Simulation summary

* orthorhombic BaAg$_2$Al$_4$ (Cmmm): r2SCAN optical dielectric constant (real part, 633 nm) -15, ε$_2$ at 633 nm 22
* TiTaCo (Fmmm): r2SCAN optical dielectric constant (real part, 633 nm) -1.8, ε$_2$ at 633 nm 29